First-principles data

* TaNbAgS4, sheet: optB86b-vdW density of states within about 0.4 eV of the Fermi level 0.424 states/eV per atom
* tetragonal Y3Zn2Ga (P4/mmm, #123), O(i)^0 defect, supercell size: 24 atoms: OFR2 density of states within about 0.4 eV of the Fermi level 0.660 states/eV per atom
* hexagonal ZrPtSi (P63mc, #186), V(Pt)^0 defect, supercell size: 36 atoms: r2SCAN density of states within about 0.4 eV of the Fermi level 0.239 states/eV per atom
* tetragonal MnFe3Ni2 (P4mm, #99), Pt(Ni) defect (next to 6 Fe, 4 Mn and 4 Ni), dopant: Pt, 12.5%: AM05 density of states within about 0.4 eV of the Fermi level 1.185 states/eV per atom, spin polarisation near the Fermi level -37.77 %, net spin moment of the cell 50.15 μB, largest spin moment on one atom 3.071 μB
* CuAgSn2Zn2Mn2Se8 (C2): LDA density of states within about 0.4 eV of the Fermi level 0.228 states/eV per atom, spin polarisation near the Fermi level -3.57 %, largest spin moment on one atom 4.383 μB
* monoclinic Pd2Au16In9 (Cm, #8), two widely spaced dopants: optB88-vdW density of states within about 0.4 eV of the Fermi level 0.327 states/eV per atom
* Mg2Pt9Sb (P4/mmm): PBEsol density of states within about 0.4 eV of the Fermi level 0.605 states/eV per atom
* Sr6AgCu (P-31c): optB88-vdW density of states within about 0.4 eV of the Fermi level 0.861 states/eV per atom